monoclinic Pb4SbBr5 [C2/m, No. 12]; hybrid DFT (HSE06); mean distance from the Pb site to its 6 nearest neighbours: 3.145 Å
monoclinic Pb2Si3O8 [C2/m, No. 12]; hybrid DFT (HSE06); mean distance from the Pb site to its 6 nearest neighbours: 2.767 Å
monoclinic SnPbSSe [P2/m, No. 10]; DFT (r2SCAN); mean distance from the Pb site to its 6 nearest neighbours: 3.034 Å
Pb3Se4 [C2/m]; DFT (r2SCAN); mean distance from the Pb site to its 6 nearest neighbours: 2.987 Å